Simulation summary

h-BN (P63/mmc), complex formed by Be incorporated on the B sublattice and C incorporated on the N sublattice, at the measured lattice, charge +1, spin 1/2, about Cs symmetry, nucleus: B with 2 N at 1.43 to 1.44 Å and 1 C at 1.53 Å, 2.94 Å from the atom with the most spin, mean of 2 alike by DD-PBE0 on HSE06 geometries => a_iso(¹¹B) 10.2 MHz, b(¹¹B) (A∥ = a + 2b) -1.48 MHz, nuclear quadrupole coupling constant of ¹¹B 4.03 MHz, net spin within the atom's Voronoi cell -0.001 electrons